Simulation summary

At the RPBE//r2SCAN+rVV10 level, the reaction Al* + 3 F* + 2 CO(g) → Al vacancy + AlF3(CO)2(g) at a top Al atom (originally bonded to 3 O and 3 F) on fluorinated α-Al₂O₃(0001) with 15.3 F/nm² (A = 1.37 nm² per surface cell) (remark: not checked against measurements) shows an overall reaction energy per atom removed of 1.74 eV. At the DD-r2SCAN level, an O self-interstitial in hexagonal lanthanum(III) oxide (P-3m1) (lowest-energy configuration for each charge state) (remark: not checked against measurements) shows a lowest principal value of the elastic dipole (positive if it expands the crystal) (charge -2, Fermi level at the valence band top) of 4.3 eV, a middle principal value of the elastic dipole (positive if it expands the crystal) (charge -2, Fermi level at the valence band top) of 11.8 eV and a highest principal value of the elastic dipole (positive if it expands the crystal) (charge -2, Fermi level at the valence band top) of 11.8 eV. According to HSE06//r2SCAN+rVV10, the removal of one surface atom as NH3(g) on rearranged form of amorphous Si3N4 with NH2 and NH, after adsorbing 3.4 HF per nm² (1.16 nm² cell) (remark: not checked against measurements; a rebuilt layer, which a real surface needn't reach; an upper bound; one patch of a glass that a learned potential made) has a removal energy (at the easiest site found, with any ligands taken from the surface) of 1.14 eV. According to r2SCAN, a Ga atom (neighbours O at 1.83, 1.86 and 1.91 Å; nearest metal Ga at 3.06 Å; 1.82 Å from the defect) with the most spin in its sphere at an O vacancy (charge +1; the missing O was bonded to 3 Ga; nearest metals Ga at 1.8 Å, Ga at 2.1 Å, Ga at 3.0 Å, Ga at 3.2 Å and Ga at 3.3 Å) in non-crystalline Ga₂O₃ (remark: not checked against measurements; a learned potential made the glass; this method's Ga and In couplings were 30 to 70% too small in two measured radicals; the isotropic part lacks core polarization; this form is never the stable one in HSE06) has an isotropic ⁶⁹Ga hyperfine coupling of 3384 MHz, a principal ⁶⁹Ga hyperfine value (smallest in size) of 3300 MHz, a principal ⁶⁹Ga hyperfine value (middle in size) of 3302 MHz and a principal ⁶⁹Ga hyperfine value (largest in size) of 3551 MHz. According to HSE06-D3(BJ)//r2SCAN+rVV10, the reaction O-H* + benzaldehyde → O-(benzaldehyde·H)* on amorphous HfO₂ surface with an OH density of 6.7 nm⁻² (slab cell with a surface area of 1.19 nm²) (remark: not checked against measurements; one patch of a glass that a learned potential made) has a reaction energy (from the separated reactants to the adsorbed products) of -0.84 eV. According to r2SCAN + SOC + Boltzmann transport with a constant relaxation time, La3Tl5 (Cmcm) (r2SCAN structure, axes b < a < c) (remark: the same calculation in r2SCAN missed its lab check on Hall coefficients for a constant mean free path) has an ordinary weak-field Hall coefficient at 295 K (negative if electron-like) (field along a) of -1.43 ×10⁻¹⁰ m³/C, an ordinary weak-field Hall coefficient at 295 K (negative if electron-like) (field along b) of -7.16 ×10⁻¹⁰ m³/C, an ordinary weak-field Hall coefficient at 295 K (negative if electron-like) (field along c) of 0.214 ×10⁻¹⁰ m³/C and an ordinary weak-field Hall coefficient at 295 K (negative if electron-like) (averaged over directions) of -2.79 ×10⁻¹⁰ m³/C. At the PBEsol ΔSCF on r2SCAN+rVV10 geometries level, a C atom (in C5MoO5; bonded to O and Mo, and to 3 Co of the surface; one of 2 alike) of reacted Mo(CO)6 (split into C5MoO5 (on Co) and CO (on Co)) on pristine cobalt (0001) substrate (surface coverage 1.19 nm⁻²) (remark: its lab check passed, but had no case like this; other products may be lower) shows a core-level C 1s binding energy (from the Fermi level, calibrated to one measured line) of 285.33 eV. According to RPBE + Boltzmann transport, Ti₂AlC MAX phase (P6₃/mmc) (remark: the same calculation in r2SCAN missed its lab check) has a phonon-limited resistivity at 673 K (along a) of 25.2 μΩ cm, a phonon-limited resistivity at 673 K (along c) of 98.2 μΩ cm and a phonon-limited resistivity at 673 K (averaged over directions) of 33.5 μΩ cm. According to r2SCAN, Al on Mo's site at the top of the slip by 1/2[11-1] on (112) in Mo (Im-3m) (remark: not checked against measurements) has a segregation energy (on the site nearest the fault plane, negative if bound) of -0.393 eV. According to CCSD(T)//ωB97X-D3(BJ), the gas-phase ion-pair formation e⁻ + GaH(NEtMe) → GaH⁻ + NEtMe⁺ (rearranged) + e⁻ (remark: not checked against measurements) has a thermochemical threshold energy at 0 K of 6.77 eV. According to PBE0-D3(BJ)/SMD//B3LYP-D4, aqueous hydrolysis of the Si–O bond in the Ga silicate model cluster Si(OH)₃-OGa(OH)₂(H₂O) with the assistance of H₃PO₄ (associative pathway, 3 additional explicit waters, etchant concentration 1 mol/L) (remark: this method missed its lab check; the change with temperature is unreliable; the metal has fewer neighbors than in many solids, so may react far more easily than its film; the metal may hold too few waters; forms with a further bridge, which can be much lower, were left out) has a log10 of the Eyring rate per bond in s⁻¹ (80 °C, 1 mol/L of etchant) of 0.4 and a log10 of the Eyring rate per bond in s⁻¹ (160 °C, 1 mol/L of etchant) of 2.5. At the r2SCAN+rVV10 level, bilayer α-In₂Se₃ with oppositely polarized layers (tetrahedral sides outward) sliding from AbBcA BaCcB into AbBcA CbAaC registry (with +2% biaxial strain applied, stacking notation starts at the bottom, capitals mark anions) (remark: not checked against measurements) shows an energy of a shear domain wall (Frenkel-Kontorova model) of 0.730 eV/nm, an energy of a tensile domain wall (Frenkel-Kontorova model) of 1.300 eV/nm and a width of a tensile domain wall (Frenkel-Kontorova model) of 5.80 nm.